Calculations on the etch step (*Si)2(*SiCl)Si• + BCl3(g) → (*Si)2(*SiCl)SiCl + BCl2(g) (the dangling bond taking Cl from BCl3) on Si(100)-(2×1):Cl with one Cl on each dimer atom (1.18 nm² cell) with HSE06-D3(BJ)//r²SCAN+rVV10 with a CCSD(T) cluster correction (remark: this method missed its lab check on barriers; semilocal DFT tends to lower or remove radicals' barriers) yield an energy barrier from the adsorbed state of 1.24 eV, a saddle-point energy relative to the separated reactants of 0.91 eV, an E_TS − E_products(ads) of 0.24 eV and an overall activation barrier including product desorption (maximum energy increase from any state to a subsequent one) of 1.24 eV. With r²SCAN+rVV10, we obtain for the reaction GeH2* → Ge* + H2(g) (elimination from an adsorbed fragment; the group's H leaves with one of its own H atoms) bridging neighbouring atoms of two dimers in one row (Ge and Ge) on otherwise clean silicon (001)-(2×1) surface whose top atomic layer is germanium (2.36 nm² cell) (remark: not checked against measurements; other bonds change too; the surface rearranged as it relaxed) a barrier height of 1.21 eV and a barrier for the back reaction of the adsorbed products of 0.98 eV. Calculations on the etch step (*O)3SiF + HF(g) → (*O)2SiF2 + *OH (HF breaking the Si-O back bond) on SiO2 (amorphous, free surface OH: 1.4 nm⁻²) (at the Si that starts bonded to F at 1.58, O at 1.62, O at 1.64 and O at 1.66 Å, whose 1.66 Å bond breaks, 1.45 nm² cell) with HSE06-D3(BJ)//r²SCAN+rVV10 (remark: r2SCAN+rVV10 missed its lab check on barriers; one patch of a glass that a learned potential made; one site of one small amorphous model; the surface is metastable, as it has a lower form) yield an activation energy E_a with respect to the adsorbed reactant state of 0.87 eV, a saddle-point energy relative to the separated-reactant asymptote of 0.46 eV and a reverse barrier of 2.34 eV. Calculations on the reaction N-H* + Ru(cymene)(chd) → N-Ru(cymene)(chd·H)* (Ru(cymene)(chd) = (1,3-cyclohexadiene)(p-cymene)ruthenium) on amorphous Si3N4 film surface with NH2 and NH site densities of 4.3 and 4.3 nm⁻², respectively (1.16 nm² cell) with rev-vdW-DF2//r²SCAN+rVV10 (remark: r2SCAN+rVV10 missed its lab check on barriers; a lower path may exist; crowded by its periodic images; its edge-sharing tetrahedra may be unusually reactive; one patch of a glass that a learned potential made; the slab has a lower form) yield a reaction barrier from the adsorbed state of 1.58 eV and a ΔE‡ relative to the separated reactants of 0.69 eV. With r²SCAN+rVV10, we obtain for the reaction AsH3(g) → AsH2* + H* (dissociative adsorption; AsH2 goes to the Ge adatom and H to the Ge rest atom) at an adatom and the nearest rest atom (bare Ge and bare Ge) on clean Ge(111)-2x2, adatom model (1.66 nm² cell) (remark: this method missed its lab check on barriers) an energy barrier measured from the adsorbed state of 0.35 eV, a ΔE_TS with reactants at infinite separation as reference of 0.06 eV, a reverse barrier of 1.20 eV and an overall activation energy, largest rise from any state to a later one of 0.35 eV. With HSE06-D3(BJ)//r²SCAN+rVV10, we obtain for the reaction Hf(NEtMe)4 → Hf(NEtMe)3* + NEtMe* (dissociative adsorption) on α-Al2O3(0001) with no adsorbates (1.37 nm² cell) (remark: r2SCAN+rVV10 missed its lab check on barriers; the saddle may be that of another motion) an energy barrier measured from the adsorbed state of 0.61 eV, a ΔE_TS with reactants at infinite separation as reference of -6.02 eV and a reverse barrier of 0.07 eV.